DFT results

At the PET-MAD, on a structure that it relaxed and DFT didn't level, a Mo2P3(0001) slab (#187) shows an E_ads(H) (MLIP relaxation and energy) of -0.73 eV.